First-principles data

ωB97M-V/SMD//B3LYP-D4 predicts that the reaction of the silicon oxynitride model cluster Si(OSiH3)(NH2)2-NHSiH3 with H3PO4 and H3O⁺ in water to break the Si–N bond (3 extra explicit H2O, [preassociated etchant] = 1 M, associative mechanism) (remark: this method missed its lab check) has a reactant complex (RC) electronic energy relative to infinitely separated reactants of -97.1 kJ mol⁻¹, an electronic energy ΔE of the first TS (formation of the silicon-oxygen bond) with the isolated reactants as zero of -94.1 kJ mol⁻¹, an electronic energy of the first intermediate (adduct) relative to the separated reactants of -165.5 kJ mol⁻¹, an electronic energy change from the separated reactants to the second transition state, in which a new Si–O bond is formed of -133.7 kJ mol⁻¹, an Eel(INT2, adduct) − Eel(separated reactants) of -163.5 kJ mol⁻¹ and an electronic energy of TS3 (H transfer) relative to the separated reactants of -152.7 kJ mol⁻¹. ωB97X-D3(BJ) predicts that the reactant complex of the gas-phase protolysis TaH3Cp2 + HCOOH → TaH2(HCOO)Cp2 + H2 (2S+1 = 1) has an interatomic distance R(Ta-H) for the bond cleaved during the reaction of 1.77 Å, a Mayer bond order of the Ta–H bond broken in the reaction of 0.81, an interatomic distance R(H-O) for the bond cleaved during the reaction of 1.00 Å, a Mayer bond order of the H–O bond broken in the reaction of 0.86, a r(Ta–O) for the bond made in the reaction of 3.98 Å and a Mayer bond order of the Ta–O bond formed in the reaction of 0.02. HSE06-D3(BJ)//r²SCAN+rVV10 gives the etch step (*Br)3(*O)2(*OH)2La → the surface without it + LaBr3(g) (LaBr3 leaving; once the site has reacted with 3 HBr) on bare hexagonal La2O3(0001) (1.20 nm² cell) (remark: not checked against measurements; other bonds change too) a reaction energy to the separated products of 5.65 eV. HSE06 on r²SCAN geometries predicts that an O atom (neighbours In at 2.16 Å (which has 6 O), In at 2.16 Å (6 O), In at 2.18 Å (6 O), In at 2.19 Å (5 O); 3.65 Å from the defect) at an O vacancy (charge +2; the missing O was bonded to 2 In and 1 Ga; nearest metals Ga at 2.1 Å, In at 2.4 Å, In at 2.4 Å, Zn at 2.9 Å and In at 3.5 Å) in a-In–Ga–Zn–O with cation ratio In:Ga:Zn = 10:1:1 (remark: such values missed their lab check; a learned potential made the glass) has a ¹⁷O quadrupole coupling constant (C_Q) of 0.65 MHz and an asymmetry parameter η of the electric field gradient tensor of 0.07. HSE06 on r²SCAN geometries gives an In atom (bonded to 6 O at 2.03 to 2.64 Å) in amorphous In-Zn-O with In:Zn = 1:1 (defect-free, melt-quenched sample 6) (remark: such values missed their lab check, which had only other elements; a learned potential made the glass) a quadrupole coupling constant C_Q of ¹¹⁵In of -406 MHz. PBEsol on r²SCAN geometries predicts that one impact of a neutral 75 eV Ar atom on bare Ru(0001) surface (perpendicular impact, aimed 0.77 Å laterally from a surface Ru atom at the very top and 1.30 Å from a deeper Ru atom 2.0 Å beneath the top, 0 K slab) (remark: not checked against measurements; not converged with the k-mesh; one trajectory, not a mean) has a lasting change in total energy on going from the undisturbed target and free incident particle to the relaxed target plus any departed particles at rest of 7.59 eV. LAK on r²SCAN geometries gives an O atom (bonded to 1 In, 1 Ga and 2 Zn; 2.57 Å from the defect) at an O vacancy with one H 2.7 Å away (charge -1; as H on metal; the missing O was bonded to 2 In and 2 Zn; the metals nearest to the vacant site are In at 1.7 Å, Zn at 1.9 Å, In at 2.0 Å, Zn at 2.7 Å and Ga at 3.6 Å) in a-In–Ga–Zn–O with cation ratio In:Ga:Zn = 5:1:6 (remark: such values missed their lab check; a learned potential made the glass; it may ionize in a larger cell; metals trap two of the electrons, and in HSE06 such forms are almost never as stable as charge +1) a ¹⁷O quadrupole coupling constant (C_Q) of -3.63 MHz. r²SCAN+rVV10 predicts that a lone iridium adatom at an A step on Ir(111) whose edge has indium in every second site (remark: this method missed its lab check on barriers; the adatom is metastable, as it's lower once it enters or rearranges the surface; the added element's arrangement is assumed) has a descent saddle-point energy for the exchange mechanism, relative to the upper-edge adsorption site of 0.158 eV and a saddle-point energy for step descent by exchange relative to the terrace-diffusion saddle point of -0.353 eV. RPBE//rev-vdW-DF2 gives the reaction Hf(CH3)2Cp2* + H* → Hf(CH3)Cp2* + CH4* on Si-terminated HfSi(210) (axes b < c < a) (remark: this method puts whole depositions too far uphill) a reaction energy relative to isolated adsorbed species, without coadsorbate interactions of -0.17 eV. r²SCAN predicts that a near-interfacial C DB (three back bonds to Si) with added H in model 4 of a stack of SiO2 on {0001}-oriented 4H-SiC (interface 2 (SiO2 on the carbon face, (000-1), of 4H-SiC), 0.9 Å into the 4H-SiC) (remark: one site in one model; this method missed its lab check) has a C-H bond length, charge state 0 of 1.095 Å, a harmonic wavenumber of the C-H stretching vibration for charge state 0 of 3049 cm-1, an anharmonically corrected C-H stretching frequency, q = 0 of 2931 cm-1, a harmonic C-D bond-stretching wavenumber, charge state q = 0 of 2239 cm-1 and an anharmonic C–D stretching-mode wavenumber (q = 0) of 2174 cm-1. r²SCAN+rVV10 gives an extra hydrogen atom in an interstitial position near the boundary between Al2O3 (amorphous) and MoS2 (monolayer) (0.1 Å into monolayer MoS2 from interface 2, bonded to 1 O in charge state +1 and to 1 Al in charge state -1) (remark: one site in one model; includes a wider rearrangement of the stack; not converged with the cell's size; its depth differs with its charge; the same calculation in HSE06 missed its lab check) a disproportionation energy U_eff for 2 D^q → D^(q+1) + D^(q−1), q = 0 of -3.43 eV. rev-vdW-DF2 gives Ru(chd)(CO)3 adsorbed on Al-terminated RuAl(100) precovered with 16.1 H per nm² (1.61 nm² cell, chd: 1,3-cyclohexadiene) a Bader net charge Q_ads of -1.67 e, a work-function difference between the surface with and without the adsorbate of -0.70 eV and a maximum harmonic vibrational wavenumber of the adsorbate of 3104 cm-1. r²SCAN molecular dynamics predicts that one impact of a neutral 50 eV Ar atom on β-Si3N4(0001) with 6.0 NH2 and 6.0 NH per nm² (incident along the normal, on a line that passes 1.55 Å from H 0.1 Å above the top and 0.40 Å from H 0.8 Å below the top, slab at 0 K, depths below the host's highest atom, negative above it) (remark: one trajectory, not a mean) has a distance of the incident particle from the nearest target atom 23.1 fs into the simulation of 1.51 Å, a distance of the incident particle from the nearest target atom 30.2 fs into the simulation of 1.93 Å, a distance of the incident particle from the nearest target atom 65.7 fs into the simulation of 1.66 Å, a distance of the incident particle from the nearest target atom 105.5 fs into the simulation of 2.19 Å, a distance of the incident particle from the nearest target atom 146.9 fs into the simulation of 2.66 Å and a distance of the incident particle from the nearest target atom 171.7 fs into the simulation of 3.32 Å. ωB97X-D3(BJ) gives the reactant complex of the gas-phase protolysis Ti(NH2)CpCl2 + NH3 → Ti(NH2)2CpCl + HCl (singlet) an interatomic distance R(Ti-Cl) for the bond cleaved during the reaction of 2.37 Å, a Mayer bond order of the Ti–Cl bond broken in the reaction of 0.96, an interatomic distance R(H-N) for the bond cleaved during the reaction of 1.01 Å, a Mayer bond order of the H–N bond broken in the reaction of 0.95, a r(Ti–N) for the bond made in the reaction of 2.23 Å and a Mayer bond order of the Ti–N bond formed in the reaction of 0.50. HSE06 on r²SCAN geometries predicts that an In atom (bonded to 6 O at 2.07 to 2.44 Å) in amorphous In-Ga-O with In:Ga = 1:5 (defect-free, melt-quenched sample 5) (remark: such values missed their lab check, which had only other elements; a learned potential made the glass) has a quadrupole coupling constant C_Q of ¹¹⁵In of 354 MHz. HSE06 gives Mo_Mg in tetragonal ordered Mg0.5Zn0.5Se (#115) (ordered alloy) a nearest-neighbor Mo-Se distance (charge state +2) of 2.42 Å, a molybdenum displacement from the lattice site in the +2 charge state of 0.01 Å, a nearest-neighbor Mo-Se distance (charge state 0) of 2.57 Å, a molybdenum displacement from the lattice site in the 0 charge state of 0.02 Å, a nearest-neighbor Mo-Se distance (charge state -1) of 2.60 Å and a molybdenum displacement from the lattice site in the -1 charge state of 0.11 Å.